- Ni2PdCo (space group P4/mmm, #123): PBEsol+DMFT largest long-lived d-shell local moment in the paramagnetic state 1.710 μ_B, largest unscreened (instantaneous) d-shell local moment 1.917 μ_B